Calculations on a neutral La monovacancy (VLa) (site 1 of 3) in Sr-La-Au compound SrLa₃Au₄ [P4/mmm] (calculated in a cell of 32 atoms) with DFT-r2SCAN yield an electronic density of states near the Fermi level (within about 0.4 eV) of 0.763 states/eV per atom. Calculations on a neutral Zn vacancy in Sc3Cu2Zn3 [P-62m] (24-atom cell) with r²SCAN+D3(BJ)-ATM yield an electronic density of states near the Fermi level (within about 0.4 eV) of 0.715 states/eV per atom.